Compound, Symmetry, Case, Theory, Workfunction [eV]
(001)-oriented orthorhombic V₁₁Fe surface, Immm, thickness t = 18.6 Å, HISS, 5.04
(112̄0)-oriented trigonal HfTi₃As₂P₂ surface, P3m1, thickness t = 5.3 Å, PBEsol, 4.30